DFT results

ionizing collision of an electron with a free ReS molecule yielding Re + S⁺ + 2e by ωB97M-V//ωB97X-D3(BJ) (remark: not checked against measurements; a ground state's spin is unsure) => 0 K thermochemical limit for the reaction 13.85 eV
gas-phase dissociative ionization e⁻ + GeMeF3 → GeF3 + CH3⁺ + 2 e⁻ by CCSD(T)//ωB97X-D3(BJ) (remark: not checked against measurements) => 0 K thermochemical limit for the reaction 13.58 eV
gas-phase electron-impact dissociative ionization TaF$_2$(NH$_2$) + e⁻ → NH$_2$⁺ + TaF$_2$ + 2e⁻ by ωB97M-V//ωB97X-D3(BJ) (remark: not checked against measurements; a ground state's spin is unsure) => 0 K thermochemical limit for the reaction 15.75 eV
appearance of Cl⁺ from gaseous RhF$_2$Cl under electron impact (co-products: RhF$_2$ + 2 e⁻) by r2SCAN-D4//ωB97X-D3(BJ) (remark: not checked against measurements) => 0 K thermochemical limit for the reaction 15.59 eV
gas-phase negative ion formation via e⁻ + GaFI$_2$ → GaFI⁻ + I by CCSD(T)//ωB97X-D3(BJ) (remark: not checked against measurements) => 0 K thermochemical limit for the reaction -0.26 eV
gas-phase dissociative electron attachment e⁻ + nBuNH2 → nPr + CH2NH2⁻, parent molecule: butylamine by CCSD(T)//ωB97X-D3(BJ) (remark: not checked against measurements) => 0 K thermochemical limit for the reaction 3.96 eV
dissociative electron ionisation of isolated AlCl2(PH3) (products: AlCl2, PH3⁺, 2 e⁻) by ωB97M-V//ωB97X-D3(BJ) (remark: not checked against measurements) => 0 K thermochemical limit for the reaction 10.30 eV
gas-phase ion-pair formation e⁻ + GaMe(OMe) → Ga(OMe)⁺ + CH3⁻ + e⁻ by ωB97M-V//ωB97X-D3(BJ) (remark: not checked against measurements) => 0 K thermochemical limit for the reaction 9.71 eV
gas-phase dissociative attachment (e + SnCl(NH$_2$) → NH$_2$ + SnCl⁻) by B2GP-PLYP-D3(BJ)//ωB97X-D3(BJ) (remark: not checked against measurements) => 0 K thermochemical limit for the reaction 1.95 eV
gas-phase dissociative ionization e⁻ + SnMe(OMe)2 → Sn(OMe)2⁺ (rearranged) + CH3 + 2 e⁻ by PBE0-D3(BJ)//ωB97X-D3(BJ) (remark: not checked against measurements) => 0 K thermochemical limit for the reaction 9.07 eV
gas-phase dissociative ionization e⁻ + MgCp(SH) → Mg(SH)⁺ + Cp + 2 e⁻ by B2GP-PLYP-D3(BJ)//ωB97X-D3(BJ) (remark: not checked against measurements) => 0 K thermochemical limit for the reaction 10.86 eV
gas-phase dissociative attachment (e + As(SH)$_2$ → SH + As(SH)⁻) by CCSD(T)//ωB97X-D3(BJ) (remark: not checked against measurements) => 0 K thermochemical limit for the reaction 1.16 eV
gas-phase dissociative ionization e⁻ + GeH2MeCl → GeH2Me⁺ + Cl + 2 e⁻ by ωB97M-V//ωB97X-D3(BJ) (remark: not checked against measurements) => 0 K thermochemical limit for the reaction 11.49 eV
the gas-phase dissociative electron attachment e⁻ + Mn2(CO)10 → Mn(CO)5⁻ + Mn(CO)5 by ωB97M-V//ωB97X-D3(BJ) (remark: not checked against measurements) => 0 K thermochemical limit for the reaction -0.61 eV
gas-phase dissociative ionization e⁻ + PhCN → Ph⁺ + CN + 2 e⁻, parent molecule: benzonitrile by r2SCAN-D4//ωB97X-D3(BJ) => 0 K thermochemical limit for the reaction 13.83 eV
gas-phase dissociative electron attachment e⁻ + TeH(OMe) → TeH⁻ + OCH3 by B2GP-PLYP-D3(BJ)//ωB97X-D3(BJ) (remark: not checked against measurements) => 0 K thermochemical limit for the reaction 0.06 eV